At the HSE06 hybrid DFT level, S substituting for O in Lu2O3 in R-3c (1 in 18) shows a calculated maximum gap around the Fermi energy of 4.922 eV and a calculated highest occupied to lowest unoccupied eigenvalue gap of 4.922 eV. When undoped Lu2O3 (cubic, Ia-3) is measured, the band gap is 5.8 eV.
According to HISS, the (100) surface of Zn₂CdMg₂Se₅ in Imm2 (4.1 Å thick film) has a valence band maximum below the vacuum level of 6.95 eV.
At the HSE06 hybrid DFT level, the (11-20) surface of Sn₂Pb₃Se₂Te₃ in R3m (4.4 Å thick film) shows a valence band maximum below the vacuum level of 5.01 eV.
At the DFT (PBEsol) level, Al₃Au₂PtZr₂Hf in Amm2 shows an enthalpy of formation of -0.83 eV/atom.
At the optB88-vdW level, a sheet of Hf2SSe3 in Pmn21 (3 layers) (remark: doubtful) shows a valence band maximum below the vacuum level of 5.72 eV.
At the r2SCAN+D4 level, the (11-20) surface of LiO in P-6m2 (4.7 Å thick film) shows a valence band maximum below the vacuum level of 3.95 eV.
At the r2SCAN meta-GGA level, the (100) surface of ZrLi₂O₃ in Cmmm (6.3 Å thick film) shows an electron affinity of 2.43 eV.
According to r2SCAN+D3(BJ), a sheet of Sn₅CdO₆ in Pm (1L) has a cleaving energy of 0.56 J m-2.
According to HISS, Co incorporated on the Ni sublattice (CoNi) (next to 3 Al, 1 Cu, 3 Ni and 4 Ti) in Al₂CuNi₃Ti₂ in P3m1 (site fraction 1/12) has a density of states within about 0.4 eV of the Fermi energy of 0.347 states/eV per atom.
According to DFT (PBEsol), the (010) surface of Zn₅PtLa₆ in Cmmm (7.8 Å thick film) has a surface energy of 0.95 J m-2.
At the r2SCAN meta-GGA level, the (110) surface of Y2ZnAl in Fm-3m (5.0 Å film) shows an average nearest-neighbor distance of 3.004 Å, a z_max − z_min of the slab's atomic positions of 2.883 Å and a minimum nearest-neighbour distance of 2.973 Å.
At the DFT-LDA level, a neutral Sc vacancy (next to 2 Al, 6 Mg and 6 Sc) in Mg5Sc6Al in Cmmm (36-atom cell) shows a density of states within about 0.4 eV of the Fermi energy of 1.022 states/eV per atom.
At the HSE06 hybrid DFT level, the (010) surface of GaCuAu₄ in Cmmm (10.9 Å thick film) shows a calculated energy gap of 0.00 eV.
According to HSE06 hybrid DFT, SiS in C2/m has a calculated energy gap of 0.84 eV.
At the HSE06 hybrid DFT level, Y incorporated on the Hf sublattice (YHf) (13-fold site) in AuRhHf₄ in P4/mmm (site fraction 1/16) shows an energy of substitution of 0.86 eV.
At the DFT-LDA level, the (010) surface of AgPt in Pmmn (11.8 Å thick film) (remark: doubtful: it includes the strain energy of another functional's geometry) shows a surface energy of 1.44 J m-2.
According to CAM-B3LYP, Ga₃InP₂As₂ in R3m has a calculated maximum gap around the Fermi energy of 3.586 eV and a calculated highest occupied to lowest unoccupied eigenvalue gap of 3.586 eV.
At the r2SCAN+rVV10 level, Ni incorporated on the Au sublattice (Ni_Au) in AuVTi₂ in P4/mmm (site fraction 1/8) shows an energy of substitution of 0.57 eV.
At the r2SCAN+D3(BJ)-ATM level, MgZn3S2Se2 in P3m1 shows a calculated maximum gap around the Fermi energy of 2.004 eV and a calculated highest occupied to lowest unoccupied eigenvalue gap of 2.004 eV.
According to r2SCAN meta-GGA, a neutral Ge vacancy in SrRuGe3 in P63/mmc (30-atom cell) has an average nearest-neighbor outward relaxation at the defect site of 0.188 Å and a largest displacement magnitude among host-lattice atoms of 0.246 Å.
At the DFT (PBEsol) level, AlInPSb in Pmc2₁ shows a calculated maximum gap around the Fermi energy of 0.439 eV and a calculated highest occupied to lowest unoccupied eigenvalue gap of 0.439 eV.
At the DFT (PBEsol) level, the (100) surface of NbSiC₂ in Pmn2₁ (6.3 Å thick film) shows a density of states within about 0.2 eV of the Fermi energy of 0.360 states/eV per atom.
According to DFT (PBEsol), ScCaSe₂ in P4/nmm (remark: without LO-TO splitting) has a highest optical phonon frequency at Γ of 250 cm-1.
At the r2SCAN+D3(BJ)-ATM level, YIn2Sc3Pd6 in Immm shows a calculated energy gap of 0.00 eV.
At the r2SCAN+D3(BJ) level, GaAuTe₂ in Ibam shows a length of lattice vector a of 7.181 Å, a b-axis lattice constant of 9.642 Å, a c-axis length of 6.647 Å, a ρ of 7.532 g/cm3, an average nearest-neighbor distance of 2.610 Å and an average layer-to-layer distance of 4.821 Å.
According to DFT (PBEsol), a neutral Ag-site vacancy (VAg) in Ag₄Br₃I in I-42m (32 atoms per supercell, pure elements as reference) has a ΔEf of 0.43 eV.
According to HSE06 hybrid DFT, Au incorporated on the Al sublattice (AuAl) in gamma′-AlCu₃ (site fraction 1/8) has an energy of substitution of 0.66 eV.
According to rVV10, a neutral native vanadium interstitial in VMo₃Te₈ in Pmm2 (24 atoms per supercell, pure elements as reference) has a ΔEf of 0.20 eV.
According to r2SCAN meta-GGA, H substituting for O in cubic BaZrO3 in Pm-3m (1 in 24) (remark: doubtful) has a net spin magnetisation per cell of 0.247 μB and a maximum local spin moment of 0.029 μB.
According to DFT (PBEsol), the (110) surface of Ti4CrN5 in I4/mmm (8.4 Å film) (remark: not the ground state) has a density of states within about 0.2 eV of the Fermi energy of 0.395 states/eV per atom, a spin polarization ratio near the Fermi energy of -12.59 % and a maximum local spin moment of 2.505 μB.
At the r2SCAN meta-GGA level, the (110) surface of Ta3Nb4Mn in P4/mmm (9.1 Å film) shows an average nearest-neighbor distance of 2.665 Å, a z_max − z_min of the slab's atomic positions of 6.873 Å and a minimum nearest-neighbour distance of 2.438 Å.
According to r2SCAN meta-GGA, Ag incorporated on the Cu sublattice (AgCu) (next to 2 Co, 6 Cu and 6 Ti) in Cu₃CoTi₄ in P4mm (site fraction 1/12) has a density of states within about 0.4 eV of the Fermi energy of 0.847 states/eV per atom.